Calculated properties

La5Si3 (I4/mcm) | revTPSS | formation enthalpy: -0.7 eV atom⁻¹